Calculated properties

| compound | space group | case | method | remark | result |
|---|---|---|---|---|---|
| IrRu | P-6m2, no. 187 | -3% biaxial strain in the (0001) plane | DFT-PBE | - | density of states within about 0.2 eV of the Fermi energy 0.922 states/eV per atom; average electron speed at the Fermi level 5.770 10⁵ m/s; elastic strain energy 63.85 meV per atom; average in-plane normal stress (+ tensile, − compressive) -25.88 GPa |
| NbZrSrBaO6 | F-43m, no. 216 | -0.8% biaxial strain in the (110) plane | DFT-PBEsol | - | density of states within about 0.2 eV of the Fermi energy 0.200 states/eV per atom; elastic strain energy 1.869 meV per atom; average in-plane normal stress (+ tensile, − compressive) -2.591 GPa |
| ZrRu3N4 | C2/m, no. 12 | - | DFT (LDA) | - | density of states within about 0.2 eV of the Fermi energy 0.605 states/eV per atom |
| Ca2CuFeO4 | P4/mmm | +3.6% biaxial strain in the (001) plane, other dimensions held | RPBE | - | density of states within about 0.2 eV of the Fermi energy 0.210 states/eV per atom; spin polarisation in the vicinity of the Fermi level -33.23 %; largest local magnetic moment (spin contribution) 3.190 Bohr magnetons |
| ordered Hf0.5Zr0.5N | C2/m, no. 12 | +0.8% biaxial strain in the (010) plane | DFT-PBEsol | - | density of states within about 0.2 eV of the Fermi energy 0.314 states/eV per atom; elastic strain energy 2.373 meV per atom; average in-plane normal stress (+ tensile, − compressive) 4.273 GPa |
| Pb2CGe | P63mc | - | LAK | - | density of states within about 0.2 eV of the Fermi energy 0.336 states/eV per atom |
| PtIrSi4 | R-3m, no. 166 | at 2 GPa | r2SCAN+rVV10 | - | density of states within about 0.2 eV of the Fermi energy 0.192 states/eV per atom |
| PtVS2Se2 | P-3m1, no. 164 | - | DFT (LDA) | - | density of states within about 0.2 eV of the Fermi energy 0.419 states/eV per atom; spin polarisation in the vicinity of the Fermi level 11.05 %; largest local magnetic moment (spin contribution) 0.797 Bohr magnetons |
| CuTi | Amm2, no. 38 | -2% uniaxial strain along [100] | DFT-PBE | - | density of states within about 0.2 eV of the Fermi energy 1.051 states/eV per atom; elastic strain energy 2.192 meV per atom; uniaxial stress (+ tensile, − compressive) -2.274 GPa |
| MoSiC2 | R3m, no. 160 | - | TPSS | - | density of states within about 0.2 eV of the Fermi energy 0.390 states/eV per atom; average electron speed at the Fermi level 3.104 10⁵ m/s |
| CdSnSbBi | Pmm2, no. 25 | - | DFT (r2SCAN) | - | density of states within about 0.2 eV of the Fermi energy 0.436 states/eV per atom; average electron speed at the Fermi level 7.075 10⁵ m/s |
| Al3NiRu2 | Cmmm, no. 65 | +1.5% biaxial strain in the (001) plane | DFT-PBE | doubtful: the average over energy may be far from the value at the Fermi level itself, and can even change the other way | density of states within about 0.2 eV of the Fermi energy 0.288 states/eV per atom |